DFT-r2SCAN run on amorphous form of InGaZnO4, O atom (bonded to 1 In, 2 Ga and 1 Zn; 2.90 Å from the defect) at an O vacancy (charge +2; the missing O was bonded to 2 In and 1 Ga; nearest metals Ga at 2.1 Å, In at 2.5 Å, In at 2.5 Å, Ga at 2.6 Å and Ga at 3.3 Å) (remark: not checked against measurements; a learned potential made the glass; without the cell's charged background, about 0.2 eV higher per unit of positive charge; with the core hole its sign may differ) finished: initial-state chemical shift of the O 1s binding energy from its mean in the defect-free film = 0.20 eV, initial-state O 1s core-level binding energy shift relative to the same atom in the defect-free structure = 0.24 eV